Crystal & Case & Theory & Remark & IR intensity per cell with the field normal to the surface [km/mol] \\
\hline
Si(100)-(2×1), with one H on each dimer atom & band of the Mo-Cl stretch of Cl bonded to Mo (mixed with the motion of the slab's own bonds; one mode per cell) at the reacting site after the step Si-H* + MoCl5 → Si-MoCl4* + HCl, 1.2 nm² cell & PBEsol & not checked against measurements; the product may have lower forms; less sure, as it couples to atoms that were held & 0.1 \\